Hf2NRu in No. 71 / PBEsol / aggregate shear-wave velocity VS: 2.505 km/s / θD from the mean sound velocity: 336.1 K
CaCd4O6Sr in No. 5 / PBEsol / aggregate shear-wave velocity VS: 2.801 km/s / θD from the mean sound velocity: 391.1 K
P2ScY in No. 123 / r2SCAN / aggregate shear-wave velocity VS: 4.132 km/s / θD from the mean sound velocity: 493.1 K
Cd4MgSSe4 in No. 44 / PBEsol / aggregate shear-wave velocity VS: 1.764 km/s / θD from the mean sound velocity: 197.3 K
BeP3SbSi2Zn in No. 1 / PET-OMat-S (machine-learned potential) / aggregate shear-wave velocity VS: 3.779 km/s / θD from the mean sound velocity: 459.3 K
Br12CsPb4Rb3 in No. 6 / MACE-MPA-0 (machine-learned potential) / aggregate shear-wave velocity VS: 0.987 km/s / θD from the mean sound velocity: 97.05 K
Cl3Hg3N in No. 6 / PBEsol / aggregate shear-wave velocity VS: 0.917 km/s / θD from the mean sound velocity: 106.8 K
Al2As2GaP in No. 156 / PBEsol / aggregate shear-wave velocity VS: 3.345 km/s / θD from the mean sound velocity: 395.1 K
C3CdMg2N6 in No. 12 / PET-OMAD-S (machine-learned potential) / aggregate shear-wave velocity VS: 2.923 km/s / θD from the mean sound velocity: 434.0 K
O5Pb2W in No. 15 / HSE06 / aggregate shear-wave velocity VS: 1.886 km/s / θD from the mean sound velocity: 253.9 K
AlIn2Ir3Ru3Zr3 in No. 44 / MACE-MPA-0 (machine-learned potential) / aggregate shear-wave velocity VS: 2.557 km/s / θD from the mean sound velocity: 333.9 K
CO3Zr4 in No. 221 / HSE06 / aggregate shear-wave velocity VS: 3.863 km/s / θD from the mean sound velocity: 560.6 K
Sr2Ga2Al2TeS7 in Cm / PET-MAD-S 1.6 (machine-learned potential) / aggregate shear-wave velocity VS: 2.461 km/s / θD from the mean sound velocity: 279.3 K
AlIn3P2Sb2 in No. 156 / HISS / aggregate shear-wave velocity VS: 2.531 km/s / θD from the mean sound velocity: 275.8 K
Lu2HfZrN2O4 in C2 / PBEsol / aggregate shear-wave velocity VS: 3.030 km/s / θD from the mean sound velocity: 431.0 K
Cd2MgS4Zn in No. 25 / PBEsol / aggregate shear-wave velocity VS: 2.255 km/s / θD from the mean sound velocity: 266.8 K
CdO4Zn3 in No. 215 / PET-MAD-S 1.6 (machine-learned potential) / aggregate shear-wave velocity VS: 2.274 km/s / θD from the mean sound velocity: 327.5 K
Ag2Ga3PdSr3Zn3 in No. 8 / PET-MAD-S 1.6 (machine-learned potential) / aggregate shear-wave velocity VS: 1.957 km/s / θD from the mean sound velocity: 227.7 K
Mo3Pt2W3 in No. 5 / MACE-MPA-0 (machine-learned potential) / aggregate shear-wave velocity VS: 1.894 km/s / θD from the mean sound velocity: 254.4 K
Ca2MoO8Se in No. 82 / PBEsol / aggregate shear-wave velocity VS: 3.061 km/s / θD from the mean sound velocity: 438.1 K
Be2HgSSe2 in No. 36 / PBEsol / aggregate shear-wave velocity VS: 2.507 km/s / θD from the mean sound velocity: 311.7 K
AgAl4La2Pt5 in No. 65 / PET-OMat-S (machine-learned potential) / aggregate shear-wave velocity VS: 2.348 km/s / θD from the mean sound velocity: 293.6 K
Gd3In3Pd5Rh in No. 44 / PET-OMat-S (machine-learned potential) / aggregate shear-wave velocity VS: 1.323 km/s / θD from the mean sound velocity: 164.9 K
Br2Ca4STe in No. 10 / HSE06 / aggregate shear-wave velocity VS: 2.275 km/s / θD from the mean sound velocity: 248.4 K
Cu6S3Se in No. 146 / MACE-MPA-0 (machine-learned potential) / aggregate shear-wave velocity VS: 1.899 km/s / θD from the mean sound velocity: 251.4 K
CuRhTa6W4 in No. 139 / PET-MAD-S 1.6 (machine-learned potential) / aggregate shear-wave velocity VS: 2.037 km/s / θD from the mean sound velocity: 268.1 K
BaInLaZn3 in No. 156 / PBEsol / aggregate shear-wave velocity VS: 1.620 km/s / θD from the mean sound velocity: 182.6 K
Sc6Ir3RuTl2 in I4mm / PET-OMat-S (machine-learned potential) / aggregate shear-wave velocity VS: 2.263 km/s / θD from the mean sound velocity: 280.6 K
NNi2OZr6 in No. 12 / PET-OMAD-S (machine-learned potential) / aggregate shear-wave velocity VS: 3.132 km/s / θD from the mean sound velocity: 415.8 K
Au3Fe6Ir2Rh in No. 12 / PET-OMat-S (machine-learned potential) / aggregate shear-wave velocity VS: 2.321 km/s / θD from the mean sound velocity: 319.0 K
Br5Cs2Rb2Tl in No. 5 / HSE12s / aggregate shear-wave velocity VS: 1.236 km/s / θD from the mean sound velocity: 116.1 K
CaCd3F8 in No. 221 / PBEsol / aggregate shear-wave velocity VS: 2.461 km/s / θD from the mean sound velocity: 349.0 K